{"compound": "FeN2", "space_group": "Pnnm, orthorhombic", "system": "(010) facet, 9.1 Å film", "method": "PBEsol+DMFT", "largest long-lived d-shell local moment in the paramagnetic state [μB]": 0.815, "max. d-shell μ_inst [μB]": 1.944, "quasiparticle mass enhancement 1/Z": 1.927}
{"compound": "Pt3Au2", "space_group": "C2/m, monoclinic", "method": "GGA-PBEsol", "cell parameter a [Å]": 4.848, "lattice parameter b [Å]": 2.798, "length of lattice vector c [Å]": 11.72, "calculated density [g cm⁻³]": 20.66, "mean nearest-neighbour (NN) spacing [Å]": 2.788, "avg. distance from Au to its 12 NNs [Å]": 2.819}